1. wurtzite gallium(III) nitride, B_{Ga}–N_{i} center, ground-state structure at each charge state q: DD-r2SCAN (remark: not checked against measurements) relaxation volume in charge state 0 -1.5 Å^3, slope of the defect formation energy versus biaxial strain in the (001) plane (tensile positive) for charge state 0 -51 meV/%, minimum ∂E_form/∂ε over orientations, uniaxial tension along [100] with lateral relaxation, charge state 0 -72 meV/%, highest slope of formation energy vs. tensile strain among defect orientations, uniaxial stress along [100], charge 0 93 meV/%